Simulation summary

| Formula | System | Method | Remark | Result |
|---|---|---|---|---|
| the reaction CH3CHCHC* → CH2CHCHC* + H* on Rh(111) | - | RPBE//rev-vdW-DF2 | not checked against measurements | reaction energy at infinite separation of the adsorbed species -0.14 eV |
| OH-terminated amorphous HfO2 (6.7 OH nm⁻²) | reaction [C4H12NSi]* + Ru(tmm)(CO)3 → [C4H12NSi]Ru(tmm)(CO)2* + CO (Ru(tmm)(CO)3 = tricarbonyl(trimethylenemethane)ruthenium) at a full inhibitor layer of bis(dimethylamino)dimethylsilane (bound by SiMe2(NMe2)2 + H* → SiC4H12N* + C2H7N; 1.7 per nm²), less one molecule per cell,, 1.19 nm² cell | HSE06-D3(BJ)//r2SCAN+rVV10 | not checked against measurements; one patch of a glass that a learned potential made | energy of the adsorbed products relative to the separated reactants 0.50 eV; reaction energy from the separated reactants to the separated products 0.97 eV |
| amorphous SiO2 with 4.1 OH per nm² | reaction O-H* + O-MoCl4* → (O)2MoCl3* + HCl (later ligand exchange; following O-H* + MoCl5 → O-MoCl4* + HCl; the grafted Mo is bonded to one O and one OH of the surface), 1.45 nm² cell | rev-vdW-DF2//r2SCAN+rVV10 | not checked against measurements; one patch of a glass that a learned potential made | E_rxn to fully separated products 0.89 eV; ΔE_r to the adsorbed product state, prior to desorption 0.52 eV; desorption energy E_des (gaseous product) 0.37 eV |
| Ru (0001), bare | reaction [CH3S]* + HfCp(NMe2)3 → NMe2* + [CH3S]Hf(C5H5)(NMe2)2 (HfCp(NMe2)3 = (cyclopentadienyl)tris(dimethylamido)hafnium) at a full inhibitor layer of methanethiol (bound by MeSH → CH3S* + ½ H2; 6.3 per nm²), less one molecule per cell,, 1.57 nm² cell | optB88-vdW//r2SCAN+rVV10 | not checked against measurements; the separated products may be too high | reaction energy from the separated reactants to the separated products 1.13 eV |
| reaction Ru(dmbd)(CO)2* → Ru(dmbd)(CO)* + CO* on Al-terminated RuAl(100) | dmbd: 2,3-dimethylbutadiene | RPBE//rev-vdW-DF2 | this method puts whole depositions too far uphill | reaction energy at infinite separation of the adsorbed species -0.34 eV |
| breakdown of CCN already adsorbed on Si-terminated CoSi2(111) into CN* and adsorbed C | - | rev-vdW-DF2 | not checked against measurements; the surface itself rearranges | reaction energy at infinite separation of the adsorbed species 0.77 eV |
| CHNH2(ads) → CNH2(ads) + H(ads) on the Ir(111) surface | - | r2SCAN+rVV10//rev-vdW-DF2 | not checked against measurements | reaction energy at infinite separation of the adsorbed species -0.26 eV |
| H-covered Si(110) | reaction GaCl3(g) + H* → GaCl2* + HCl(g) (exchange with a surface group; the two bonds swap partners) at a surface Si atom, 1.25 nm² cell | ωB97M-V//r2SCAN+rVV10 with a CCSD(T) cluster correction | not checked against measurements; other bonds change too | reaction energy from separated reactants to separated products 0.23 eV; reaction energy excluding product desorption (separated reactants to adsorbed products) 0.03 eV; desorption energy E_des (gaseous product) 0.20 eV |
| surface reaction RhCl3* → RhCl2* + Cl* on the Si-terminated MnP-type RhSi(011) surface (axes b < a < c) | - | r2SCAN+rVV10//rev-vdW-DF2 | this method puts whole depositions too far uphill | reaction energy at infinite separation of the adsorbed species -0.88 eV |
| reaction Ni(cyclo[CCHCHCHCH])(Cp)* → Ni(Cp)* + cyclo[CCHCHCHCH]* on Ni(111) | - | RPBE//rev-vdW-DF2 | this method puts whole depositions too far uphill | reaction energy at infinite separation of the adsorbed species 0.42 eV |
| TiNCl* → TiN* + Cl* on the N/Ti-terminated TiN(100) surface | - | RPBE//rev-vdW-DF2 | this method puts whole depositions too far uphill | reaction energy at infinite separation of the adsorbed species 1.05 eV |
| reaction TiCpCl3* + H* → TiCpCl2* + HCl* on Al-terminated γ-TiAl(110) | - | optB88-vdW//rev-vdW-DF2 | this method puts whole depositions too far uphill | reaction energy at infinite separation of the adsorbed species 0.94 eV |
| C2H5(ads) → CH3CH(ads) + H(ads) on the Mo(321) surface | - | RPBE//rev-vdW-DF2 | not checked against measurements | reaction energy at infinite separation of the adsorbed species 0.10 eV |
| SiCl2CH3(ads) → SiClCH3(ads) + Cl(ads) on CoSi(100) with mixed Co/Si termination | - | optB88-vdW//rev-vdW-DF2 | not checked against measurements | reaction energy at infinite separation of the adsorbed species 0.17 eV |
| a-Si3N4 surface bearing 4.3 NH2 groups and 4.3 NH groups per nm² | reaction N-H* + MoCp2H2 → N-MoH2(C5H5)* + CpH (MoCp2H2 = bis(cyclopentadienyl)dihydridomolybdenum), 1.16 nm² cell | optB88-vdW//r2SCAN+rVV10 | not checked against measurements; its edge-sharing tetrahedra may be unusually reactive; one patch of a glass that a learned potential made; the slab has a lower form | energy of the adsorbed products relative to the separated reactants 0.27 eV; reaction energy from the separated reactants to the separated products 1.50 eV; overall reaction energy, separated reactants to separated products (annealed surface) 1.15 eV; desorption energy E_des of the gas-phase product 1.24 eV |
| breakdown of Al(CH3)I2 already adsorbed on copper (111) into AlI2* and CH3* | - | rev-vdW-DF2 | this method puts whole depositions too far uphill | reaction energy at infinite separation of the adsorbed species 1.03 eV |